First-principles data

Within DFT-HSE06, substitutional Si on the C site near the SiO2/4H-SiC(11-20) interface (4H-SiC side of interface 1, depth 2.0 Å, site with 4 Si neighbors) (remark: one site in one model; includes a wider rearrangement of the stack; this method missed its lab check) is found to have an effective Hubbard correlation energy U of the defect at charge +1 of 0.00 eV, an effective Hubbard correlation energy U of the defect at charge 0 of 2.52 eV and an effective Hubbard correlation energy U of the defect at charge -1 of 0.20 eV.